Simulation summary

Au [Fm-3m], free-standing 1.07 nm diameter [100] nanowire, 21 atoms per repeat
functional: r²SCAN
average bond length change upon relaxation from the ideal cut: -1.2 %
greatest width of the nanowire between atomic centres: 8.9 angstrom

low-density amorphous InGaZnO4 (5.24 g/cm³), O atom (neighbours Zn at 1.95 Å (which has 4 O), In at 2.05 Å (5 O), In at 2.07 Å (5 O)), pristine, quenched model 1, 1 eV broadening, energies calibrated against the measured ZnO peak
functional: r2SCAN with half a core hole
remark: such values missed their lab check; a learned potential made the glass
E_onset (O K-edge, σ = 0.25 Mb): 531.31 eV
absorption-weighted mean photon energy ⟨E⟩ at the O K edge from 528 to 548 eV: 538.41 eV
O K-edge XANES peak energy (peak 1 of 4): 532.8 eV
energy of the 2nd of 4 maxima in the oxygen K-edge X-ray absorption spectrum: 535.8 eV
E_peak (O K-edge absorption, peak 3 of 4): 537.4 eV
E_peak (O K-edge XAS, peak 4 of 4): 539.0 eV